| Crystal | Space group | Theory | Remark | Result |
|---|---|---|---|---|
| tetragonal NH4AlCl4 | I41/a, No. 88 | r2SCAN+rVV10 | - | hole mass (in the ab plane) 7.5 m_e; hole mass (along c) 10 m_e |
| Ce2HCl3 | C2/m | r2SCAN+U | - | net moment 0.00 μB per atom |
| tetragonal Hf$_{3}$Fe$_{2}$Co | P4/mmm | r2SCAN | - | largest spin moment within a sphere 1.33 μB |
| orthorhombic YSc$_{2}$In | Immm | r2SCAN | - | colour CIELAB (L*) 77; colour CIELAB (a*) 0.00; colour CIELAB (b*) 4; colour CIELAB (C*) 4 |
| Nd3Se4 | I-43d | r2SCAN+rVV10 | - | electrons per atom (filled shells, Nd 5d) 2.0; electrons per atom (filled shells, Se 4p) 4.6; band centre from the Fermi level (filled shells, Se 4p) -4.55 eV |
| tetragonal NbIrAl$_{2}$ | P4/mmm | r2SCAN | - | interband ε2 (0.5 eV) 22; interband ε2 (0.75 eV) 31; interband ε2 (1 eV) 31; interband ε2 (1.25 eV) 26; interband ε2 (1.5 eV) 23; interband ε2 (2 eV) 21 |
| monoclinic Tm$_{5}$S$_{7}$ | C2/m | r2SCAN | - | interband ε2 (3 eV) 0.45; interband ε2 (5 eV) 8.6 |
| hexagonal CaPd$_{4}$Al$_{6}$ | P$\bar{6}$m2 | r2SCAN | - | colour CIELAB (L*) 85; colour CIELAB (a*) -1; colour CIELAB (b*) 13; colour CIELAB (C*) 13 |
| rhombohedral Mg$_{2}$IrCu$_{3}$ | R$\bar{3}$m | r2SCAN | - | plasma frequency 4.68 eV; rms Fermi velocity 5.36 ×10⁵ m/s; resistivity times mean free path 12.4 ×10⁻¹⁶ Ω m²; lowest plasma frequency 4.31 eV; highest plasma frequency 4.86 eV; resistivity times mean free path along best axis 11.6 ×10⁻¹⁶ Ω m² |
| monoclinic Cs$_{3}$CeSc$_{2}$S$_{6}$ | C2/m | r2SCAN+rVV10 shifted to the HSE06 gap | - | refractive index at long wavelengths 2.09; electronic permittivity 4.37; refractive index at 589 nm 2.16; birefringence at long wavelengths 0.065; birefringence at 589 nm 0.081; onset of direct absorption at 1 per μm 2.59 eV |
| monoclinic Nb$_{3}$Ni$_{5}$Sb$_{5}$ | C2 | r2SCAN + SOC | - | r2SCAN gap with the coupling 0.54 eV |
| trigonal TbDyO$_{2}$Se | P3m1 | r2SCAN | 4f levels left out | energy above hull 0.0 meV/atom; density 8.28 g/cm³ |